First-principles data

Task: estimate the DFT-HSE06 result for Eu$_2$O$_6$S [C2/c].
Answer: Eu spin moment 5.89 Bohr magnetons and O spin moment 0.05 Bohr magnetons

Q: What does AM05 give for rocksalt EuTe?
A: The Eu spin moment is 6.80 Bohr magnetons.
Experiment gives it an ordered moment of 6.94 μB (NaCl type, for Eu, extrapolated to 0 K).

Q: What does rVV10 give for orthorhombic EuF$_3$?
A: The Eu spin moment is 5.90 Bohr magnetons.

Q: What does DFT (LDA) give for EuSe$_2$ [I4/mcm]?
A: The Eu spin moment is 6.64 Bohr magnetons.